- InGa3Al4As8 (C2), at 4.5 GPa: r²SCANh computed energy gap 1.88 eV
- C$_{13}$H$_{11}$Br$_2$N$_2$Sb (Cm), at 2 GPa: DD-RSH-CAM computed energy gap 3.98 eV
- AlCrHfRu (F$\bar{4}$3m), spins parallel: DFT (PBEsol) unit-cell edge length a 6.226 Å, theoretical density 9.867 g/cm3, mean NN distance 2.696 Å
- C$_2$HfTi$_2$ (P3m1), at 10 GPa: PET-OMat-S (machine-learned potential) volume per atom 12.7 Å³/atom
- Mg2ScAl (I4/mmm): PET-OMat-S (machine-learned potential) G$_{Hill}$ 33.07 GPa, VRH Young's modulus 82.05 GPa, second-order elastic constant C$_{11}$ 92.07 GPa, second-order elastic constant C$_{12}$ 21.65 GPa, second-order elastic constant C$_{13}$ 43.94 GPa, second-order elastic constant C$_{33}$ 71.13 GPa
- F$_6$MgMo (R$\bar{3}$): HSE06 hybrid DFT (remark: doubtful: it includes the strain energy of another functional's geometry) E$_f$ -3.04 eV atom⁻¹
- Bi (Pnma), at 2 GPa: DFT (PBEsol) computed energy gap 0.00 eV [observed: Bi (phase not stated): band gap = 0.8 eV (monolayer, planar honeycomb bonded to SiC(0001), topologically nontrivial gap)]
- IrNiRu$_4$ (P3m1): PET-OMat-S (machine-learned potential) second-order elastic constant C$_{44}$ 116.9 GPa, Poisson's ratio (Hill) 0.282, polycrystalline longitudinal elastic wave velocity v$_l$ 5.935 km s⁻¹, transverse acoustic velocity v$_T$ in polycrystalline form 3.270 km s⁻¹, Θ$_D$ (elastic) 455.6 K